DFT results

* NbGa5Se9 (P1), middle pair: DFT (r2SCAN) M_tot per cell 4 μB, largest local magnetic moment (spin contribution) 1.228 μB, pair binding energy (negative = bound) -0.018 eV
* La2PtPdP2 (P-6m2), neutral H interstitial, 24-atom cell, from the pure elements: SG4 ΔE_f 0.01 eV
* Sc2AsTe (P63/mmc, no. 194): BEEF-vdW DOS near E_F (about ±0.4 eV) 0.487 states/eV per atom
* LaScC (Pmmn), (010) surface, 13.7 Å film: DFT (r2SCAN) DOS near E_F (about ±0.2 eV) 0.768 states/eV per atom
* SnGeSi4N8 (I-4), neutral Si interstitial, 56-atom cell, from the pure elements: SevenNet-l3i5 (machine-learned potential) ΔE_f 4.34 eV
* Sc4Ga2O(100) surface (I4/mmm, no. 139), 4.2 Å thin film: r²SCAN+D3(BJ)-ATM ionization energy 2.96 eV
* Ba3InS4Cl (I4/mcm, no. 140), neutral Li_{i} center, simulation box of 36 atoms: r²SCAN+D4 M_tot per cell 1 μB, largest local magnetic moment (spin contribution) 0.153 μB
* ordered SrCuSc0.5Al0.5N (Imma, no. 74): hybrid DFT (HSE06) DOS near E_F (about ±0.4 eV) 0.199 states/eV per atom, SrCuAlN–SrCuScN mixing energy (P4/nmm endmembers as reference) 5.579 meV per atom
* BaMnAlIn2 (P4/mmm, no. 123): DFT-PBEsol Debye temperature from elastic constants 284.0 K
* Zr2FeNi9 (P4/mmm, no. 123): r²SCAN+rVV10 DOS near E_F (about ±0.4 eV) 0.351 states/eV per atom, spin polarization near E_F -47.36 %, largest local magnetic moment (spin contribution) 3.352 μB
* Mg5BeS3Te3 (Cm, no. 8): hybrid DFT (HSE06) calculated E_g 3.08 eV
* CaLaAgSi3 (Fmmm), Ge substituting for Si (site 1 of 2), 1 in 12: DFT-PBEsol ΔE_sub 0.02 eV